{"formula": "ZrN (zirconium(III) nitride)", "sg": "Fm-3m, #225", "case": "Ar_i, kick-out configuration with Ar on the N site, P_Ar = 1 bar, in the absence of compound formation", "xc": "r²SCAN+rVV10 on rescaled r²SCAN geometries", "remark": "not checked against measurements; the small cell strains the interstitial, raising its energy", "log10 of the argon solubility (atoms per host atom) at 100 °C": -175.9, "log10 of the argon solubility (atoms per host atom) at 400 °C": -100.4, "log10 of the argon solubility (atoms per host atom) at 800 °C": -65.4}
{"formula": "Ti2AlC", "sg": "P63/mmc, #194", "case": "Ar_i, in a 1 bar argon atmosphere, barring compound formation", "xc": "r²SCAN+rVV10 on rescaled r²SCAN geometries", "remark": "not checked against measurements", "log10 of the argon solubility (atoms per host atom) at 100 °C": -84.3, "log10 of the argon solubility (atoms per host atom) at 400 °C": -50.0, "log10 of the argon solubility (atoms per host atom) at 800 °C": -34.1}
{"formula": "Ti", "sg": "P63/mmc", "case": "Ar trapped at a vacancy, vacancies in equilibrium, under 1 bar of Ar, if no compound forms", "xc": "RPBE on rescaled r²SCAN geometries", "remark": "not checked against measurements", "log10 of the argon solubility (atoms per host atom) at 100 °C": -85.1, "log10 of the argon solubility (atoms per host atom) at 400 °C": -49.4, "log10 of the argon solubility (atoms per host atom) at 800 °C": -32.8}